Formula & Case & Method & Net spin on all the C atoms [electrons] & Net spin on all the Mg atoms [electrons] & Net spin on all the Si atoms [electrons] \\
\hline
4H-silicon carbide & Mg atom occupying a Si lattice site (Mg_Si), polytype 4H, quasicubic (k) Si lattice site, defect charge -1, total spin 1/2, point group ≈ Cs & DD-PBE0 on HSE06 geometries & 0.92 & 0.05 & 0.04 \\